With r2SCAN+rVV10, we obtain for a face-centered cubic Au (111)/orthorhombic GeS (001) junction, coincidence cell 4 (remark: this method failed a lab check: work of separation) a work of separation of 0.741 J/m².
Calculations on a body-centered cubic Na (111)/hexagonal La (0001) junction with r2SCAN+rVV10 yield a work of separation of 0.812 J/m², a shortest distance across of 3.67 Å and a contact potential of -0.723 eV.